A sheet of monoclinic Hf2S2Se4Zr (C2/m, #12) (2L) was studied in rVV10, where its hole effective mass (harmonic mean over directions) equals 0.201 mₑ.
Within vdW-DF3-opt1, an As-for-Sb substitution (site 2 of 8) in monoclinic Al3Ga4InSb8 (Cm, #8) (substitution level 1/24) is found to have a calculated HOMO-LUMO energy gap ΔE_HL of 0.035 eV.
Neutral Ir on the Mo site in orthorhombic Co4Ir2MoTa (Amm2, #38) (supercell size: 32 atoms) was studied in DFT-PBEsol, where its electronic DOS in a window of about ±0.4 eV centered on the Fermi energy equals 0.907 states/eV per atom, its spin polarisation near the Fermi level equals 0.80 %, its net spin magnetization integrated over the cell equals 5.588 μB and its maximum atom-resolved spin moment equals 0.620 μB.
A Tl-for-Al substitution in rhombohedral AlV7 (R-3m, #166) (substitution level 1/4) was studied in DFT (LDA), where its electronic DOS in a window of about ±0.4 eV centered on the Fermi energy equals 1.292 states/eV per atom.
Within TM, a P-for-As substitution (site 2 of 2) in triclinic As3Ga4In4Sb5 (P1, #1) (substitution level 1/6) is found to have a calculated HOMO-LUMO energy gap ΔE_HL of 0.000 eV.
Within DFT-PBEsol, the (1 1 0) surface of tetragonal AlIr2SbTa2 (I-42d, #122) (8.6-Å-thick slab) is found to have a work function Φ of 4.4 eV.
Within DFT-r2SCAN, tetragonal CrRe4Si3 (I4/mcm, #140) is found to have a cell volume per atom of 13 Å^3/atom.
Within DFT (LDA), the (1 0 0) surface of rutile F2Mg (P4_2/mnm, #136) (13.9-Å-thick slab) is found to have a surface formation energy of 1.1 J m⁻².